Within DFT (PBEsol), the (0 1 0) surface plane of orthorhombic Ga2InP2Sb (space group Imm2) (film thickness 8.2 Å) is found to have an E_vac − E_VBM of 4.36 eV.
A neutral missing Zr atom (v_{Zr}) in a sheet of ordered Zr0.75Ti0.25S2 (36 atoms per supercell) was studied in r2SCAN+D3(BJ)-ATM, where its E_vac − E_VBM equals 6.72 eV.
The (11-20) surface plane of trigonal VMnInF6 (space group P312) (film thickness 5.5 Å) was studied in HSE06 hybrid DFT, where its E_vac − E_VBM equals 6.51 eV.
The (0 0 1) surface plane of monoclinic PdPb2Cl6 (space group P2_1/c) (film thickness 16.1 Å) was studied in HISS+SOC, where its E_vac − E_VBM equals 7.68 eV.